ZrTiTa2Si4Ge4 (Pmm2) | MACE-MPA-0 (machine-learned potential) | polycrystalline shear modulus in the Voigt-Reuss-Hill approximation: 71.58 GPa | Young's modulus (Voigt–Reuss–Hill average): 182.9 GPa | Poisson's ratio νH in the Hill approximation: 0.278 | longitudinal sound speed in the polycrystalline material: 5.567 km/s | transverse sound velocity vt of the polycrystalline aggregate: 3.087 km/s | elastic-constant Debye temperature TD: 400.9 K
Mn4Ru8SbAs3 (Pm-3m), -0.75% uniaxial strain along [001] | BEEF-vdW | atomic volume: 14 Å^3/atom